AlZr3 (Pm-3n, no. 223) / r2SCAN (remark: the magnetic order is undecided) / magnetic moment 0.10 μB per atom
RhNbO4 (Pbcn) / r²SCANh / magnetic moment 0.00 μB per atom
Sn3Y2N6 (C2/m, no. 12) / r2SCAN / magnetic moment 0.00 μB per atom
TaSnLaO6 (Pna21, no. 33) / r2SCAN / magnetic moment 0.00 μB per atom
Li2H4TeO6 (C2/m, no. 12) / optB88-vdW / magnetic moment 0.00 μB per atom
K2OsF6 (P-3m1) / r2SCAN (remark: the magnetic order is undecided) / magnetic moment 0.00 μB per atom
HfB12 (Fm-3m) / r2SCAN / magnetic moment 0.00 μB per atom
HfTa2C3 (P4/nmm) / r2SCAN / magnetic moment 0.00 μB per atom
Al2MgGeAs4 (I-4, no. 82) / r²SCAN+rVV10 / magnetic moment 0.00 μB per atom
Be13Ba (Fm-3c, no. 226) / r2SCAN / magnetic moment 0.00 μB per atom
RhGa13In2O24 (P1, no. 1) / r²SCANh / magnetic moment 0.00 μB per atom
AgFeMo2O8 (C2/c) / r²SCAN+U / magnetic moment 0.00 μB per atom
MgBaSbF (P4/nmm, no. 129) / r2SCAN / magnetic moment 0.00 μB per atom
VAsO5 (P212121, no. 19) / r²SCAN+U / magnetic moment 0.00 μB per atom
GeTaF9 (R-3, no. 148) / r²SCAN+D4 / magnetic moment 0.00 μB per atom
Ba8Cu3(HAsO4)(AsO4)6(SO4) (P1) / r²SCAN+U (remark: the magnetic order is undecided) / magnetic moment 0.02 μB per atom
thortveitite-type Mg2As2O7 (C2/m) / r2SCAN / magnetic moment 0.00 μB per atom
AlPd2Sr2 (Fdd2, no. 43) / r2SCAN / magnetic moment 0.00 μB per atom
KBaHO (P4/nmm) / r2SCAN / magnetic moment 0.00 μB per atom
CaTaN2 (R-3m) / r2SCAN / magnetic moment 0.00 μB per atom
Nb7PaB8O32 (I-42m, no. 121) / r²SCANh / magnetic moment 0.00 μB per atom
Al4CuPt (P4/mmm, no. 123) / r2SCAN / magnetic moment 0.00 μB per atom
BiSnMn3 (R-3m, no. 166) / r2SCAN / magnetic moment 0.00 μB per atom
Al2GeO5 (Pnnm) / r2SCAN / magnetic moment 0.00 μB per atom
NbCsTeO6 (P4122, no. 91) / r2SCAN / magnetic moment 0.00 μB per atom
TaHoPr2N4 (C2/c, no. 15) / PBEsol (remark: 4f moments left out) / magnetic moment 0.00 μB per atom
NbGa3Ra3Si2O14 (P321, no. 150) / r2SCAN / magnetic moment 0.00 μB per atom
OsCoRe2 (Cmcm, no. 63) / r2SCAN / magnetic moment 0.00 μB per atom
CuSc15O40Se8 (P1, no. 1) / r2SCAN / magnetic moment 0.00 μB per atom
CuPF6 (R-3) / r²SCAN+rVV10 / magnetic moment 0.00 μB per atom
Ca7MoO7 (P4/nmm) / r2SCAN / magnetic moment 0.00 μB per atom
Ti5S8 (C2/m) / r2SCAN / magnetic moment 0.00 μB per atom